Within PBEsol on HSE06 geometries, a pair made of a phosphorus dopant on a silicon site and a zirconium dopant on a silicon site in α-quartz silica (charge 0, spin 1/2, about C1 symmetry, nucleus: O with 1 P at 1.60 Å and 1 Si at 1.63 Å, 1.6 Å from the atom with the most spin) (remark: this charge is never the stable one) is found to have an isotropic ¹⁷O hyperfine coupling a of -44.4 MHz, an axial ¹⁷O hyperfine coupling b (A∥ = a + 2b) of -5.55 MHz, a quadrupole coupling eQVzz/h of ¹⁷O of -6.91 MHz and a net spin on the atom (in its Voronoi cell) of 0.038 electrons. A nickel dopant on a magnesium site in magnesium oxide (MgO) (charge -1, spin 1/2, about D2h symmetry, nucleus: O with 5 Mg at 1.99 to 2.09 Å and 1 Ni at 2.23 Å, 2.23 Å from the atom with the most spin, mean of 2 alike) was studied in HSE, where its isotropic ¹⁷O hyperfine coupling a equals -10.0 MHz, its axial ¹⁷O hyperfine coupling b (A∥ = a + 2b) equals -2.55 MHz, its quadrupole coupling eQVzz/h of ¹⁷O equals -0.24 MHz, its field-gradient asymmetry η equals 0.29, its net spin on the atom (in its Voronoi cell) equals 0.007 electrons and its net s spin on the atom (in its PAW sphere) equals 0.001 electrons. Within DD-PBE0 on HSE06 geometries, a pair made of an oxygen dopant on a nitrogen site and a zinc dopant on an aluminum site in aluminum nitride (AlN) (charge +1, spin 1/2, about Cs symmetry, nucleus: O with 3 Al at 1.88 to 1.91 Å and 1 Zn at 2.15 Å, part of the defect, 3.34 Å from the atom with the most spin) is found to have an isotropic ¹⁷O hyperfine coupling a of 2.88 MHz, an axial ¹⁷O hyperfine coupling b (A∥ = a + 2b) of -0.69 MHz, a quadrupole coupling eQVzz/h of ¹⁷O of 0.78 MHz and a net spin on the atom (in its Voronoi cell) of 0.000 electrons. A pair made of a hafnium dopant on a lanthanum site and a strontium dopant on a lanthanum site in A-type lanthana (charge +1, spin 1/2, about C1 symmetry, nucleus: O with 1 O at 2.42 Å and 5 La at 2.66 to 2.81 Å, with the most spin) was studied in DD-PBE0 on HSE06 geometries (remark: a lower, rearranged state exists), where its isotropic ¹⁷O hyperfine coupling a equals -55.7 MHz, its axial ¹⁷O hyperfine coupling b (A∥ = a + 2b) equals -110 MHz, its quadrupole coupling eQVzz/h of ¹⁷O equals -12.8 MHz and its net spin on the atom (in its Voronoi cell) equals 0.735 electrons.